| Compound | Symmetry | Theory | VB spin splitting [meV] | α (VB spin splitting) [eV Å] | Conduction-band spin splitting [meV] | Conduction band spin splitting parameter αc [eV Å] |
|---|---|---|---|---|---|---|
| BaPbCl4 | #123 | r²SCAN+SOC | 0.00 | 0.00 | 0.00 | 0.00 |